The band of the skeletal bend at CH bonded to two C and Ru (mixed with the bend of CH bonded to two C and Ru; skeletal bend at Ru bonded to five C and two O; the higher in wavenumber of 2 such; one mode per cell) at the reacting site before the step O-Ru(EtCp)* + N2H4 → O-Ru(NHNH2)* + EtCpH (earlier: Ru(EtCp)(dmpd) binds at O-H and loses dmpd as Hdmpd; dmpd = 2,4-dimethylpentadienyl) on α-cristobalite SiO2(101) with 4.9 single silanols per nm² (1.6 nm² cell) was studied in PBEsol (remark: such values missed their lab check in r2SCAN+rVV10; another conformer than in r2SCAN+rVV10), where its harmonic vibrational frequency equals 795 cm-1.